We ran LAK on r2SCAN geometries on an O atom (bonded to 2 In and 1 Ga; 2.81 Å from the defect) at an O vacancy (charge +2; the missing O was bonded to 3 In and 1 Ga; nearest metals Ga at 2.1 Å, In at 2.3 Å, In at 2.6 Å, In at 2.6 Å and Ga at 3.3 Å) in low-density amorphous InGaZnO4 (5.53 g/cm³) (remark: such values missed their lab check; a learned potential made the glass; includes a lasting rearrangement of the glass) and found that its ¹⁷O quadrupole coupling constant (C_Q) is 5.90 MHz.

When an oxygen interstitial in α-quartz SiO2 (charge -1, spin 1/2, about C1 symmetry, nucleus: O with 2 Si at 1.70 to 1.82 Å, part of the defect and with the most spin) is calculated with hybrid DFT (HSE06) (remark: the sign means little, as η is near 1), the electric quadrupole interaction constant eQV_zz/h of O-17 is -7.66 MHz and the EFG asymmetry parameter η is 0.90.

When a freestanding 0.46-nm-diameter nanowire oriented along the [10-10] direction of TaN (space group P-6m2, No. 187) (8 atoms per unit cell, composition Ta4N4) is calculated with DFT (r2SCAN) (remark: partly reconstructed from the ideal cut), the Fermi-level density of states D(EF) after broadening (EF lying in the energy gap) is 0.000 states/(eV atom).

We ran DFT (PBEsol) on lanthanum-doped wurtzite AlN (8.33% of cation sites) ((0001) growth plane, 0% biaxial strain, disorder represented by a single quasi-random Al44La4N48 supercell) (remark: not checked against measurements) and found that its longitudinal acoustic velocity along c (open circuit) is 9.45 km s⁻¹.

When the reaction MoOCl4 → MoOCl4* (between the inhibitors) at a full inhibitor layer of butanal (bound by butanal → C4H7O* + ½ H2; 5.9 per nm²), less one molecule per cell, on bare Mo(110) slab (lateral cell area 1.54 nm², under 10 Pa of gas) is calculated with transition-state theory on optB88-vdW//r2SCAN+rVV10 (remark: not checked against measurements; from a constrained structure, not a true saddle; other bonds change too; the top may be a constrained point on the way into the layer; with estimated vibrations), the lg(k_rev/s⁻¹), T = 400 °C is 7.1.

We ran a collision-limit estimate on r2SCAN-D4//PBE0-D3(BJ) on the gas-phase reaction Rh(acac)(C2H4)2 → Rh(C2H4)2 + acac (acac: acetylacetonato) (remark: not checked against measurements) and found that its log10 of the upper limit to the high-pressure-limit rate constant (s⁻¹) at 200 °C is -19.9, its log10 of the upper limit to the high-pressure-limit rate constant (s⁻¹) at 300 °C is -12.7 and its log10 of the upper limit to the high-pressure-limit rate constant (s⁻¹) at 400 °C is -7.6.

When the reaction GeH4(g) + H* → GeH3* + H2(g) (exchange with a surface group; the molecule's H atom bonds to the surface group's H atom, and the rest of the molecule stays on the surface) at a surface Al atom on H-covered AlN(0001) surface (3/4 ML H, 1.00 nm² supercell) is calculated with transition-state theory on RPBE//r2SCAN+rVV10 (remark: not checked against measurements), the log10 of the rate in s⁻¹ per unoccupied site for gas-phase reactant at 1 Torr crossing the barrier at 1100 °C is 0.7, the log10 of the rate in s⁻¹ per unoccupied site for gas-phase reactant at 1 Torr crossing the barrier at 1350 °C is 1.2 and the log10 of the rate in s⁻¹ per unoccupied site for gas-phase reactant at 1 Torr crossing the barrier at 1600 °C is 1.6.

When ytterbium-doped wurtzite AlN (8.33% of cation sites) (unstressed, one Al44Yb4N48 SQS, +P to −P along the lowest unconstrained path located, 48 f.u. switched) is calculated with DFT-LDA (remark: not checked against measurements), the switching barrier Eb is 77.5 meV per formula unit.

We ran PBEsol ΔSCF on r2SCAN+rVV10 geometries on an N atom (bonded to 3 F, and to Ir of the surface) of intact adsorbed NF3 on Ir(111)-(2×2)-O (θ = 1/4, fcc sites) (θ = 0.98 nm⁻²) (remark: not checked against measurements; at best metastable, as a reacted form is lower) and found that its nitrogen 1s core-electron binding energy shift (ΔCEBE) from N bonded to 3 F in gaseous NF3, after addition of the work function of the surface without adsorbate is -3.30 eV.

We ran ωB97M-V/SMD//B3LYP-D4 with no outer waters on [CrCl(OH)2(H2O)3](aq) (geometry: octahedral, multiplicity: 4) and found that its Wiberg index W_Cr–Cl is 0.42, its Cr–OH Wiberg bond index (min) is 0.59, its largest Cr–O(hydroxo) Wiberg bond index is 0.62, its WBI_min(Cr–OH2) is 0.23 and its highest WBI among the Cr–H2O bonds is 0.29.

We ran HISS on an interstitial H2 in amorphous InGaZnO_x (In:Ga:Zn = 2:1:3) (remark: a learned potential made the glass; not checked against measurements) and found that its standard deviation over void-adjacent sites of the lowest single-step barrier for H2 dissociation into a metal-bound H and a hydroxyl in charge state 0 is 0.16 eV and its SD of the minimum one-step H2 hopping barrier across sites bordering voids (charge state 0) is 0.39 eV.

We ran DFT-LDA on Pca2₁ HfO2 with Ba on 6.25% and Mo on 6.25% of the cation sites (σ = 0, Hf28Ba2Mo2O64 SQS (one configuration), monodomain, direction 1 = longest axis, direction 3 = +P defined from the fluorite structure) (remark: not checked against measurements) and found that its d33,f of a substrate-clamped film along the c axis is -5.85 pm/V.

When dissolved Ru in HfB2 (space group P6/mmm) (rich limits set by the pure elements or spontaneous vacancies, ignoring other compounds) is calculated with optB86b-vdW on r2SCAN geometries (remark: the same calculation in r2SCAN missed its lab check; may not be converged with the cell's size; this route is in doubt), the Q (V_Hf mechanism, equilibrium, Hf-rich, from the most stable site) is 9.57 eV and the activation energy for Hf-vacancy-mediated diffusion at equilibrium under B-rich conditions, referenced to the most stable site is 6.44 eV.

We ran r2SCAN + spin-orbit coupling on CaCu5-type SrCu5 (space group P6/mmm, No. 191) (geometry optimized at the r²SCAN level) and found that its a-axis ρ₀λ figure of merit in the constant-mean-free-path approximation is 14.3 ×10⁻¹⁶ Ω m², its (ρ₀λ)_c, constant mean free path is 7.20 ×10⁻¹⁶ Ω m² and its ρ×λ figure of merit (constant mean free path, from the isotropic average of the conductivity tensor) is 10.8 ×10⁻¹⁶ Ω m².

When the reaction H2* → 2 H* on Ru(0001) precovered with 1.9 PhEt per nm² (1.59 nm² cell, PhEt: ethylbenzene) is calculated with harmonic transition-state theory on r2SCAN+rVV10//rev-vdW-DF2 (remark: the same calculation in rev-vdW-DF2 missed its lab check on clean surfaces' barriers; an adsorbed state may be short-lived), the log10 of the forward rate coefficient in s⁻¹ at 200 °C is 12.5, the log10 of the forward rate coefficient in s⁻¹ at 300 °C is 12.6 and the log10 of the forward rate coefficient in s⁻¹ at 400 °C is 12.7.

When the gas-phase reaction e + RhF2 → RhF + F⁺ + 2e is calculated with r2SCAN-D4//ωB97X-D3(BJ) (remark: not checked against measurements; an electronic state is unsure), the thermodynamic threshold (T = 0 K) is 22.14 eV.